infinite-layer SrCuO2 [P4/mmm]; rMS-RPBEl; volume: 13.7 Å³/atom
RbPbRhF6 [F-43m], at 6 gigapascals; PET-OMat-S (machine-learned potential); volume: 14.0 Å³/atom
Ga6AlPSb6 [Imm2], -2% biaxial strain in the (001) plane; PET-OMat-S (machine-learned potential); volume: 27.8 Å³/atom
MnP-type IrSi [Pnma], +0.5% biaxial strain in the (001) plane; SCAN; density of states within about 0.2 eV of the Fermi level: 0.421 states/eV per atom
zinc-blende cadmium(II) sulfide [F-43m], +3% [110] uniaxial strain; PBE0; calculated band gap: 2.54 eV; vs measured: unstrained CdS (sphalerite, F-43m): band gap = 2.42 eV (298 K)
InGa3N4 [R3m]; DFT-r2SCAN; volume: 12.4 Å³/atom
Mg2AgGaTe3Se [Cc]; PET-OMat-S (machine-learned potential); bulk modulus: 38 GPa
Zr2FeSi2 [C2/m], -1.5% [001] uniaxial strain; DFT-PBEsol; volume: 15.6 Å³/atom
La2TiZnSb2O2 [P-4m2]; SevenNet-l3i5 (machine-learned potential); bulk modulus: 62 GPa
ZrNiGe4 [P4/mmm], -1% biaxial strain in the (001) plane; DFT-r2SCAN; volume: 17.5 Å³/atom
Pb3MgS4 [P4/mmm], +3% biaxial strain parallel to (001); SCAN0; calculated smallest direct gap: 1.788 eV
Bi2WO6 [C2/m], -3% biaxial strain in the (100) plane; HLE17; calculated smallest direct gap: 2.103 eV